Simulation summary

ordered ZnS₀.₄Se₀.₂Te₀.₄ (R3m), +1% uniaxial strain along [1-100] by Stillinger-Weber (force field) -> strain energy 0.879 meV atom⁻¹, applied uniaxial stress (σ > 0 for tension) 1.160 GPa
Sn₂Sc₆C (Fm-3m) by DFT (LDA) -> formation energy from the elements -0.71 eV atom⁻¹